Computed values

Compound & Space group & Theory & Result \\
\hline
AlInO5Sn & P21/c & r²SCAN+rVV10 & net magnetization 0.0 μ_B/atom \\
Ba2HNNiPd & Pmmm & r2SCAN & bulk elastic modulus 70 GPa \\